| compound | symmetry | case | functional | remark | result |
|---|---|---|---|---|---|
| Ru$_2$PtNiAl$_4$ | R-3m | - | LDA | - | electronic DOS in a window of about ±0.2 eV centered on the Fermi energy 0.363 states/eV per atom |
| CsCl-type ZrCu | - | +1.5% isotropic strain within the (001) plane | PBE | - | electronic DOS in a window of about ±0.2 eV centered on the Fermi energy 1.409 states/eV per atom; average band velocity magnitude at E$_F$ 2.898 10⁵ m/s; E$_{strain}$ 0.809 meV per atom |
| TiPtSiGe | Pmc2$_1$ | (001)-plane biaxial strain: +4.5%, cell clamped out of plane | LAK | - | electronic DOS in a window of about ±0.2 eV centered on the Fermi energy 0.504 states/eV per atom; E$_{strain}$ 52.68 meV per atom; average of the two in-plane principal stresses (tension taken as positive) 10.29 GPa |
| MnP-type iron arsenide | Pnma | - | PBE+D2 | doubtful | electronic DOS in a window of about ±0.2 eV centered on the Fermi energy 0.301 states/eV per atom |